Simulation summary

InAl4BN6 (Cm)
functional: MACE-MPA-0 (machine-learned potential)
remark: doubtful: the cell and its end members may not have kept one structure
energy relative to the composition-weighted average of InAl5N6 and InB5N6 in their Cm forms: 120.5 meV per atom